DFT results

We ran PET-OMat-S (machine-learned potential) on orthorhombic Ga3PAs2 in Imm2 and found that its volume is 22.8 Å³/atom. We ran GGA-PBE on orthorhombic Sn3Se2Te in Immm (remark: without LO-TO splitting) and found that its highest zone-center phonon frequency is 120 cm-1. We ran r²SCAN on cubic Zr3Ag in Pm-3m (-1% (001) biaxial strain) (remark: without LO-TO splitting) and found that its highest zone-center phonon frequency is 192 cm-1. We ran GGA-PBEsol on orthorhombic Si2CO6 in C222 (remark: without LO-TO splitting) and found that its highest zone-center phonon frequency is 1263 cm-1. We ran GGA-PBE on orthorhombic Pb2ZrTiO6 in Amm2 (remark: doubtful) and found that its hole mass (harmonic mean over directions) is 0.599 m_e. When monoclinic Sn6SSe3Te2 in C2/m (+1.2% (001) biaxial strain) is calculated with PET-OMat-S (machine-learned potential), the energy relative to the unstrained cell is 1.571 meV/atom and the mean in-plane stress, positive in tension is 0.720 GPa. We ran r²SCAN on tetragonal Ti2HfCN2 in I4/mmm (under uniaxial strain of -4.5% in the [001] direction) and found that its density of states within about 0.2 eV of the Fermi level is 0.334 states/eV per atom, its energy relative to the unstrained cell is 45.73 meV/atom and its uniaxial stress, positive in tension is -33.52 GPa. We ran HSE06@PBE on monoclinic InAlSe3 in C2/m and found that its calculated smallest direct gap is 0.853 eV. We ran rev-vdW-DF2 on monoclinic WMoS2Se2 in Pm (+1% (001) biaxial strain) and found that its volume is 19.6 Å³/atom. We ran GGA-PBEsol on 21R-SiC in R3m and found that its lattice constant a is 3.081 Å, its lattice constant c is 52.89 Å, its density is 3.216 g/cm³, its mean distance to the nearest neighbour is 1.886 Å, its shortest distance from Si to its first shell of neighbours is 1.885 Å and its longest distance from Si to its first shell of neighbours is 1.894 Å. Experiment gives it a = 3.073, c = 52.78 Å (21R (ccchcch stacking), hexagonal axes). Experiment gives SiC (4-layer polytype, P63mc) a density of 3.19 g/cm³ (ceramic, sintered, mixed 4H/6H, powder with 0.22 wt% O). When a 2D sheet of CdI2 (strained +0.8% along both in-plane axes) is calculated with HSE, the calculated band gap is 3.56 eV. When hexagonal MnB2 in P6/mmm (at p = 20 GPa) is calculated with GGA-PBEsol, the lattice constant a is 2.938 Å, the lattice constant c is 2.781 Å, the density is 6.115 g/cm³, the mean distance to the nearest neighbour is 1.862 Å, the shortest distance from B to its first shell of neighbours is 1.696 Å and the longest distance from B to its first shell of neighbours is 1.696 Å. When MnB2 (P6/mmm) at ambient pressure is measured, a = 3.009, c = 3.039 Å. When MnB2 (hexagonal, P6/mmm) at ambient pressure is measured, the density is 5.3 g/cm³ (298 K).